Within r²SCAN, BaMn2Sn2 (space group I4/mmm) is found to have a mean Bader basin volume (Ba) of 27.9 Å³, a mean Bader basin volume (Mn) of 18.4 Å³ and a mean Bader basin volume (Sn) of 34.1 Å³.